Calculated properties

| Crystal | Symmetry | System | lab value | Functional | Remark | Result |
|---|---|---|---|---|---|---|
| Ga4SbP3 | P-43m | - | - | DFT-PBE | - | transverse elastic wave velocity in the polycrystal 3.111 km/s; Θ_D (elastic) 361.0 K |
| LaFeSi | - | (100) thin film, ≈8-Å-thick layer with the outermost La substituted by Ce, indices in the ordered crystal's lattice basis | - | DFT-PBEsol | - | theoretical electronic band gap 0.0 eV |
| HgLiTe | Pnma | (100) facet, 11.8 Å thick | - | DFT-PBE | doubtful: the cells may differ in a second way, such as a distortion that only some of them made, so their differences needn't come from the stated change | surface formation energy 0.4 J/m² |
| TlVC2 | R3m | - | - | DFT-PBE | - | length of lattice vector a 3.477 angstrom; lattice parameter c 16.97 angstrom |
| NaCl-type SnSe | - | (110) facet, 14.9 Å thick | - | DFT-PBEsol | - | nearest-neighbor distance averaged over all atoms 2.865 angstrom; film thickness (nucleus to nucleus) 12.38 angstrom; shortest interatomic distance 2.810 angstrom |
| SnGeSc2In2Se8 | C222 | - | - | DFT-PBE | doubtful: it includes the strain energy of another functional's geometry | energy of mixing ΔE_mix (reference states: GeScInSe4 and SnScInSe4, both in space group I-4m2) -1.475 meV per atom |
| InGa3SbP3 | R3m | - | - | GFN1-xTB (tight binding) | - | compression modulus 69 GPa |
| Nb | Im-3m | - | - | DFT (LDA) | doubtful | N(E) within ~0.4 eV of E_F 1.393 states/eV per atom |
| Al2O3 | R3m | (11-20) facet, 9.0 Å thick | Al2O3 (phase not stated): mean surface energy 0.905 J/m² (polycrystal) | DFT-PBEsol | - | surface formation energy 1.6 J/m² |
| orthorhombic Bi2Se3 | Pnma | (001) surface, 17.1 Å film | - | DFT-PBE | - | E_vac − E_VBM 5.3 eV |
| Cu2Al3 | P-3m1 | (0001) facet, 15.2 Å thick | - | PET-OMAD-S (machine-learned potential) | - | surface formation energy 1.2 J/m² |
| 2H-WTe2 | - | neutral vacant Te site, 24-atom host supercell | - | rev-vdW-DF2 | - | average nearest-neighbor outward relaxation at the defect site -0.194 angstrom; displacement d_max of the most displaced host atom 0.241 angstrom |
| PbPd2As2 | P4/nmm | - | - | PET-MAD-S 1.6 (machine-learned potential) | - | cell volume per atom 20 A^3/atom |
| In2GaAlS6 | R3 | Sc substituting for In (site 1 of 2), 1 in 6 | - | PBE0 | doubtful | theoretical widest DOS gap near the Fermi level E_F 3.044 eV; theoretical energy gap between occupied and unoccupied states 3.044 eV |
| CaF2 | - | (111) film, about 13 Å thick, with Br for the outermost F | - | DFT-PBEsol | - | electron affinity 3.4 eV |
| BiSeCl | Pnma | (001) surface, 15.0 Å film | - | PBE+D4 | doubtful: it includes the strain energy of another functional's geometry | surface formation energy 0.2 J/m² |
| TiGeSi2C2Sn2 | P3m1 | - | - | DFT-r2SCAN | doubtful: the cell and its end members may not have kept one structure | energy of mixing ΔE_mix (reference states: GeSiCSn and TiSiCSn, both in space group P3m1) 26.31 meV per atom |
| 2H-AlP | - | (10-10) facet, 6.7 Å thick | - | DFT-PBEsol | - | electron affinity 4.0 eV |
| TaS2 | R-3m | 2D sheet, 1L | - | vdW-DF2 | - | N(E) within ~0.2 eV of E_F 0.529 states/eV per atom |
| Sc4InAl2N7 | Cm | - | - | PET-OMAD-S (machine-learned potential) | - | cell volume per atom 11 A^3/atom |
| HfZrSi2 | Pmc21 | (010) facet, 15.7 Å thick | - | DFT-r2SCAN | - | N(E) within ~0.2 eV of E_F 0.526 states/eV per atom |
| TaNbC2 | P-6 | - | - | LAK | - | N(E) within ~0.4 eV of E_F 0.456 states/eV per atom |
| WMo3Ge4Si4 | P4mm | - | - | revTPSS | - | N(E) within ~0.4 eV of E_F 0.186 states/eV per atom |
| WSSe | P-3m1 | 2D sheet, 1L | - | DFT (LDA) | doubtful: it includes the strain energy of another functional's geometry | formation energy from the elements -0.8 eV atom⁻¹ |
| α-ZrSi | Pnma | - | band gap 0 eV (B27, metallic, no gap) | rVV10 | - | theoretical electronic band gap 0.0 eV |
| Al3In2GaTe3Se3 | - | 2D sheet | - | DFT-r2SCAN | - | theoretical electronic band gap 2.2 eV |
| PbCdTe2 | R3m | 2D sheet, 3-layer-thick film | - | PET-OMat-S+D3(BJ) (machine-learned potential) | - | cleaving energy 0.3 J/m² |
| AlN | F-43m | Cd-for-Al substitution, site fraction 1/27 | - | PET-OMat-S (machine-learned potential) | - | ΔE_sub 5.5 eV |
| HfZrSe4 | P-3m1 | neutral H interstitial defect, 24-atom supercell, elemental reference states | - | PET-OMat-S (machine-learned potential) | doubtful: it includes the strain energy of another functional's geometry | formation enthalpy 0.9 eV |
| YTiGe | P4/nmm | - | - | DFT-PBEsol | - | N(E) within ~0.4 eV of E_F 1.049 states/eV per atom |
| PbF2 | P41212 | (001) surface, 12.1 Å film | bulk PbF2 (cubic, Fm-3m): band gap 5.0 eV | optB86b-vdW | - | theoretical minimum direct band gap 4.399 eV |
| MoW2S3Se3 | - | sheet | - | GFN1-xTB (tight binding) | doubtful: the cell and its end members may not have kept one structure | mixing energy relative to isostructural WSSe and MoSSe sheets -0.902 meV per atom |